First-principles data

orthorhombic TiMo2Si6 in C222 by r2SCAN -> intermediate-to-maximum principal plasma frequency ratio 0.79, solar absorptance of a flat surface 51 %, visible light transmission (VLT) at 200 nm film thickness 0.00 %, localised surface plasmon Q factor (−ε1/ε2) for 555 nm light 0.00, reflectance R at λ = 555 nm 51 %, reflectance difference between polarizations at 555 nm 4 points